First-principles data

- cubic ordered Mg₀.₅Zn₀.₅Rh₂O₄ [#216]: HSE06 (remark: doubtful: it includes the strain energy of another functional's geometry) alloy formation enthalpy from the Fd3̄m parent compounds ZnRh₂O₄ and MgRh₂O₄ -0.838 meV atom⁻¹